Calculated properties

We ran r2SCAN on FeRuSnZr (110) (F4̄3m) (d_slab = 4.4 Å) and found that its work function Φ is 3.84 eV.
We ran TM on a thin (001)-oriented layer of Hf₂Sn (approximately 14 Å thick) and found that its work function Φ is 3.97 eV.
When AgMg₄Y (001) (Pmma) (d_slab = 15.3 Å) is calculated with PBEsol, the work function Φ is 3.43 eV.
When the (100) surface of Ca2Ag (I4/mmm) (7.3 Å film) is calculated with r2SCAN, the work function Φ is 2.96 eV.
When Ba₃Sr (001) (Cmcm) (d_slab = 10.3 Å) is calculated with r²SCAN+SOC, the work function Φ is 2.43 eV.
We ran r²SCAN+D3(BJ) on As₃CuSn₂ (010) (Cc) (d_slab = 18.7 Å) and found that its work function Φ is 4.57 eV.
We ran BEEF-vdW on TaZn₃ (101̄1) (P6₃/mmc) (d_slab = 9.4 Å) and found that its work function Φ is 4.51 eV.
We ran TM on Ni₃Sr₂ (101̄0) (P3̄m1) (d_slab = 3.5 Å) and found that its work function Φ is 3.26 eV.
We ran HSE06 on a thin (010)-oriented layer of Ag₃Mg₂O₆Pt (~14 Å slab cut parallel to {11-20} of the hexagonal parent structure, with Sr occupying the outermost Mg sites) and found that its work function Φ is 3.54 eV.
We ran BEEF-vdW on AlCuPdZn (110) (F4̄3m) (d_slab = 4.2 Å) (remark: doubtful: the k-mesh, or the interpolation on it, may be too coarse) and found that its work function Φ is 4.77 eV.
We ran HSEsol on the (111) surface of L12 PtNi3 (Pm-3m) (8.3 Å film) (remark: doubtful) and found that its work function Φ is 4.59 eV.
We ran r²SCAN+SOC on NiP₂Zr₂ (101̄0) (P6₃/mmc) (d_slab = 9.7 Å) and found that its work function Φ is 3.72 eV.
When Ag₃Al₂Ga (010) (Pmmn) (d_slab = 4.4 Å) is calculated with PBEsol (remark: doubtful), the work function Φ is 4.40 eV.
We ran HSE06+D3(BJ) on a 2D slab of AuF₂ (Cmce) (4 monolayers) (remark: doubtful) and found that its work function Φ is 6.32 eV.
When Au₆InSc₂ (100) (C2/m) (d_slab = 8.7 Å) is calculated with r2SCAN, the work function Φ is 3.94 eV.
We ran vdW-DF3-opt2 on Cu₃IrRh₃ (0001) (P6₃/m) (d_slab = 6.5 Å) and found that its work function Φ is 5.40 eV.